Simulation summary

formula	space group	functional	energy separation between the VBM and the opposite-spin valence band edge [eV]
LiGaSeS	Cc, No. 9	a calculation of effective masses (r2SCAN on HSE06's structure, without spin-orbit coupling)	0.00